Calculated properties

HSE06 predicts that Au on Si's site near the interface of pseudomorphic Si0.75Ge0.25 on Si(001) (2.0 Å into the Si from interface 1, at a site bonded to 4 Si) (remark: one site in one model; one charge is only metastable) has a thermodynamic charge-state transition energy (+2/+1) from the valence band top of Si0.75Ge0.25 of -0.35 eV, a CTL (+2/+1) depth below the Si0.75Ge0.25 CBM of 1.26 eV, an E(+2/+1) − E_V, with E_V of Si of -0.09 eV, an E_C − E_t (+2/+1, Si) of 1.22 eV, a thermodynamic charge-state transition energy (-1/-2) from the valence band top of Si0.75Ge0.25 of 0.90 eV and a CTL (-1/-2) depth below the Si0.75Ge0.25 CBM of 0.01 eV.

binary-encounter-Bethe (BEB) theory on G0W0 levels//ωB97X-D3(BJ) predicts that gaseous ZnCl2(C2H4) (name: dichloro(ethylene)zinc) (remark: not checked against measurements) has a total electron impact ionisation cross-section at 12 eV of 0.288 Å², a total electron impact ionisation cross-section at 15 eV of 2.08 Å², a total electron impact ionisation cross-section at 20 eV of 5.28 Å², a total electron impact ionisation cross-section at 30 eV of 9.95 Å², a total electron impact ionisation cross-section at 50 eV of 13.8 Å² and a total electron impact ionisation cross-section at 70 eV of 14.7 Å².

LAK on r2SCAN geometries predicts that a Ga atom (bonded to 4 O at 1.81 to 1.90 Å) (the highest in coupling of 3 such) in amorphous oxide of Ga and Zn in the atomic ratio 1:1 (defect-free, quenched sample 3) (remark: such values missed their lab check; a learned potential made the glass) has a gallium-71 quadrupolar coupling C_Q of 22.9 MHz.

PBEsol gives Sr,Nb-codoped polar orthorhombic ZrO2 (Pca2₁) with 3.12% Sr and 6.25% Nb on the cation sites (stress-free, one quasi-random Zr29Nb2SrO64 cell, single domain, axis 1 the long one and 3 along the polarization as counted from fluorite) (remark: not checked against measurements) a piezoelectric coefficient d33 of -2.5 pm/V, a piezoelectric coefficient d31 of -3.3 pm/V, a piezoelectric coefficient d32 of -3.0 pm/V, a piezoelectric coefficient d15 of -3.1 pm/V, a piezoelectric coefficient d24 of 11.0 pm/V and a substrate-clamped piezoelectric response d33,f along c of -4.57 pm/V.

LAK on r2SCAN geometries predicts that a Zn atom (bonded to 4 O; 3.96 Å from the defect) at an O vacancy with one H 4.0 Å away (charge -1; as H on metal; the missing O was bonded to 2 In and 2 Zn; the metals nearest to the vacant site are In at 1.3 Å, In at 1.7 Å, In at 2.8 Å, Zn at 3.8 Å and Ga at 3.8 Å) in amorphous InGaZnO_x (In/Ga/Zn molar ratio 3/1/2) (remark: such values missed their lab check; a learned potential made the glass; metals trap two of the electrons, and in HSE06 such forms are almost never as stable as charge +1) has a zinc-67 quadrupolar coupling C_Q of 31.0 MHz.

transition-state theory with Eckart tunneling on PW6B95-D3(BJ)//ωB97X-D3(BJ) predicts that the gas-phase abstraction Ir(acac)3 + H → Ir(CH3C(O)CHC(CH2)O)(acac)2 + H2 (acac: acetylacetonate) (remark: not checked against measurements) has a log10 of the high-pressure-limit rate constant (cm³ molecule⁻¹ s⁻¹) at 100 °C of -12.8, a log10 of the high-pressure-limit rate constant (cm³ molecule⁻¹ s⁻¹) at 200 °C of -12.3, a log10 of the high-pressure-limit rate constant (cm³ molecule⁻¹ s⁻¹) at 300 °C of -11.9 and a log10 of the high-pressure-limit rate constant (cm³ molecule⁻¹ s⁻¹) at 400 °C of -11.6.

r2SCAN predicts that Se on O's site in monoclinic HfO2 [P21/c] (threefold O site, neutral, Se relaxed off the site) has a minimum principal value of the onsite force-constant tensor Φ_ii of the selenium atom of 8.5 eV/Å², an intermediate principal on-site spring constant k_mid of selenium of 12.7 eV/Å² and an on-site IFC of Se (stiffest axis) of 33.1 eV/Å².

HSE06 predicts that a defect pair of substitutional scandium on the zirconium site and substitutional yttrium on the zirconium site in monoclinic zirconium dioxide [#14] (charge -1, spin 1/2, about C1 symmetry, nucleus: Y with 7 O at 2.16 to 2.36 Å, part of the defect, 2.36 Å from the atom with the most spin) (remark: this charge is never the stable one; the isotropic part lacks core polarization) has a ⁸⁹Y hyperfine A-tensor eigenvalue of smallest magnitude of 3.40 MHz, a ⁸⁹Y hyperfine A-tensor eigenvalue of second-largest magnitude of 3.54 MHz and a largest-magnitude principal value of the ⁸⁹Y hyperfine tensor of 3.89 MHz.

ωB97M-V/SMD//B3LYP-D4 predicts that the intermediate in the aqueous cleavage of the Si-N bond of Si(NH2)3-NH2 (a cluster model of silicon nitride) by water (2 further explicit waters, in pure water, associative path; at this point: adduct) has a Wiberg index of the scissile Si–N bond to the leaving group of 0.35, an IAO-derived charge of the silicon center of 1.74 e, an IAO atomic charge on the departing N atom of -0.77 e and a Si–O Wiberg index for the newly created bond of 0.60.

LAK on r2SCAN geometries predicts that a Zn atom (bonded to 5 O at 2.03 to 2.20 Å) in amorphous In-Zn oxide (In:Zn = 5:1) (defect-free, quenched sample 3) (remark: such values missed their lab check; a learned potential made the glass) has a zinc-67 quadrupolar coupling C_Q of 18.9 MHz.

r2SCAN+rVV10 gives the H-decorated V_S near the interface between amorphous Al2O3 and monolayer MoS2 (1.5 Å into the monolayer MoS2 from interface 1) (remark: one site in one model; the passivant doesn't stay bonded at the defect; its depth differs with its charge; the same calculation in HSE06 missed its lab check) a trap level E_t(+1/0) measured from E_V of the MoS2 monolayer of 0.64 eV.

TASK predicts that an In vacancy near the interface of Al2O3 on In-terminated InP(001) (0.2 Å into the InP from interface 1, the upper cation-terminated (001) face of InP against Al2O3, at a site bonded to 3 O + 2 P) (remark: one site in one model; shallow levels aren't counted; the defect moves or rebonds away from this site; includes a wider rearrangement of the stack) has a lowest-energy charge state with the Fermi level at the InP valence band edge of 3 e and a most stable defect charge when the Fermi energy is at the bottom of the InP conduction band of -3 e.

LDA + Kubo-Greenwood on PBEsol geometries predicts that randomly placed Ar atoms on Ru sites in RuAl [Pm-3m] (6.1 per 100 lattice sites, or 12% of the Ru sites, atoms at rest, averaged over directions) (remark: many defects may have changed form on relaxing) has a residual electrical resistivity of 129 μΩ·cm and a ρ_res/c (c = defect concentration) of 21 μΩ cm per % of sites.

r2SCAN+rVV10 gives an N dangling bond (backed by three Si) near the interface of Si3N4 on Si(111) (5.2 Å into the amorphous Si3N4 from interface 1, total charge 0, reaction: N-H + H′2 → N-H′ + HH′) (remark: one path at one site in one model; not checked against measurements) an initial-state energy E_IS referenced to the isolated neutral passivated dangling bond and H2(g) of 0.51 eV, a relative energy of the transition structure (zero: neutral passivated defect alone + gaseous H2) of 2.02 eV and a final-state energy relative to the isolated neutral passivated site and gas-phase H2 of 0.51 eV.

r2SCAN gives an O atom (bonded to 2 Ga and 1 Zn; 3.16 Å from the defect) at interstitial H (charge -1; as H on metal; nearest metals Zn at 1.6 Å, Ga at 1.8 Å, Ga at 2.4 Å, Ga at 2.8 Å and Ga at 2.9 Å) in amorphous InGaZnO_x (In/Ga/Zn molar ratio 1/4/1) (remark: such values missed their lab check; a learned potential made the glass; usually not the lowest form at this charge; includes a lasting rearrangement of the glass) a ¹⁷O C_Q of 4.68 MHz and a quadrupole asymmetry parameter η of 0.86.

r2SCAN predicts that a defect pair of substitutional magnesium on the boron site and substitutional silicon on the boron site in cubic boron nitride (charge 0, C1 but nearly Cs symmetry) has a ⟨d(Si–N)⟩ over 4 N neighbors of the defect Si of 1.672 Å and a total spin magnetic moment of 0 μ_B.